Relaxed structures from a DFT study of the reaction SiH2Cl2* → SiHCl2* + H* on Si-terminated C54-TiSi2(111) precovered with 10.3 CH3 per nm²

They can include metastable forms and reference structures, such as a clean host or a free molecule. Learned potentials proposed many of the starting structures, and made any amorphous part.

A slab (C14H42Si48Ti24), relaxed in rev-vdW-DF2 with the first 30 atoms held:
128
Lattice="11.8869 0 0 -3.2621 11.4608 0 0 0 27.5" pbc="T T F"
Si 0.07 2.651 6
Si 6.014 2.651 6
Si 2.945 6.471 6
Si 8.889 6.471 6
Si -0.123 10.292 6
Si 5.82 10.292 6
Si 3.042 1.896 6.934
Si 8.986 1.896 6.934
Si -0.026 5.716 6.934
Si 5.917 5.716 6.934
Si 2.849 9.536 6.934
Si 8.792 9.536 6.934
Ti 5.072 0.384 7.256
Ti 11.016 0.384 7.256
Ti 2.004 4.204 7.256
Ti 7.947 4.204 7.256
Ti -1.065 8.024 7.256
Ti 4.879 8.024 7.256
Ti -0.968 3.448 8.19
Ti 4.975 3.448 8.19
Ti 1.907 7.269 8.19
Ti 7.85 7.269 8.19
Ti -1.162 11.089 8.19
Ti 4.782 11.089 8.19
Si 1.062 1.936 8.512
Si 7.005 1.936 8.512
Si 3.937 5.757 8.512
Si 9.88 5.757 8.512
Si 0.868 9.577 8.512
Si 6.812 9.577 8.512
Si 4.029 1.198 9.443
Si 0.906 5.048 9.425
Si -2.115 8.85 9.407
Si 9.972 1.2 9.456
Si 6.819 5.039 9.481
Si 3.787 8.897 9.49
Si 2.882 3.438 9.642
Si 8.833 3.43 9.719
Si -0.157 7.284 9.683
Si 8.671 11.053 9.655
Si 5.763 7.315 9.757
Si 2.8 11.121 9.852
Si 2.846 6.517 10.527
Si 8.784 6.496 10.461
Si -0.128 10.364 10.513
Si -0.053 2.712 10.687
Si 5.874 2.659 10.713
Si 5.767 10.257 10.718
Ti 1.942 1.107 11.033
Ti 8.013 1.174 11.126
Ti -1.114 5.024 11.068
Ti 7.882 8.775 11.125
Ti 1.805 8.805 11.166
Ti 4.886 4.998 11.254
Ti 10.991 0.418 11.811
Ti 1.862 4.279 11.78
Ti 7.802 4.284 11.901
Ti -1.123 8.023 11.872
Ti 4.848 0.393 11.951
Ti 4.635 8.133 11.958
Si -2.119 10.321 12.027
Si 3.733 2.635 12.15
Si 0.819 6.521 12.317
Si 9.827 2.667 12.405
Si 6.672 6.707 12.357
Si 3.147 6.227 13.048
Si 8.984 6.457 12.965
H 7.598 9.169 13.123
Si 0.051 10.122 13.094
Si 5.231 10.605 13.081
C 8.269 10.068 13.238
H 0.405 4.279 13.288
H 5.008 4.413 13.324
C 6.126 4.356 13.326
Si 2.917 9.863 13.319
Si 6.873 0.787 13.39
H 6.358 3.276 13.411
Si 0.34 1.74 13.54
H 7.599 10.929 13.542
C 4.015 1.95 13.938
H 4.449 0.911 14
C 0.85 3.514 13.981
H 1.952 3.627 14.037
C 0.063 6.998 14.044
H 5.077 8.049 14.021
C 5.976 7.378 14.059
H -0.829 7.67 14.058
C 9.406 3.33 14.198
H 8.817 9.867 14.172
H 8.474 3.921 14.279
H 6.427 4.855 14.258
H 3.015 1.822 14.377
H 4.634 2.575 14.593
H 10.201 3.977 14.59
H -0.248 6.08 14.562
H 0.827 7.51 14.639
H 6.745 7.975 14.561
H 5.673 6.565 14.73
H 9.282 2.462 14.863
C 8.914 6.598 14.919
C 5.914 10.626 14.911
H 0.479 3.823 14.971
C 3.178 5.894 14.965
C -0.227 10.208 15.009
H 9.647 0.134 15.13
H 6.639 9.838 15.141
C 6.863 1.38 15.221
H 3.764 4.98 15.165
H 8.93 7.652 15.246
C 2.793 9.372 15.18
H -1.234 10.617 15.162
H 6.728 2.467 15.29
H 2.156 5.718 15.329
H 7.998 6.131 15.309
C 0.404 1.096 15.357
H 9.769 6.095 15.385
H 1.98 8.668 15.389
H 0.16 0.041 15.526
H 3.727 8.88 15.488
H -0.182 9.232 15.509
H 0.48 10.885 15.509
H 3.614 6.712 15.551
H 5.062 10.5 15.59
H 7.793 1.129 15.744
H 6.029 0.91 15.764
H 1.375 1.31 15.833
H 2.648 10.245 15.833
H -0.35 1.699 15.898
